{"compound": "baddeleyite (zirconium oxide)", "system": "arsenic substituting for oxygen, on the O site with 3 Zr neighbours at a mean 2.09 Å, net spin 1 μB at charge +2 and 0 μB at charge +1", "method": "HSE06 + one-dimensional multiphonon theory", "remark": "it has rearranged away from the named sites; one charge is never the lowest (negative U); other routes probably dominate; depends on where the coupling is taken; such values missed their lab check badly, and real capture can be far faster", "direct multiphonon capture cross-section at 300 K (electron capture at charge +2) [cm²]": 1.4e-22, "direct multiphonon capture cross-section at 150 K (electron capture at charge +2) [cm²]": 8.6e-23, "direct multiphonon capture cross-section at 450 K (electron capture at charge +2) [cm²]": 5.1e-22, "direct multiphonon capture coefficient at 300 K (electron capture at charge +2) [cm³/s]": 9.7e-16, "activation energy of the capture cross-section near 300 K (electron capture at charge +2) [eV]": 0.06}
{"compound": "IGZO (InGaZnO4)", "space_group": "P2/m, monoclinic", "system": "hydrogen at an interstitial site neighboring a vacancy on the indium sublattice, with its cations ordered, on the In site with 6 O neighbours at a mean 2.19 Å, net spin 1 μB at charge +1 and 0 μB at charge 0", "method": "DD-r2SCAN + one-dimensional multiphonon theory with HSE06 coupling", "remark": "one charge is never the lowest (negative U); from an extrapolated curve; near or past the s-wave limit, so it only shows fast capture; such values missed their lab check badly, and real capture can be far faster", "direct multiphonon capture cross-section at 300 K (hole capture at charge 0) [cm²]": 1e-14}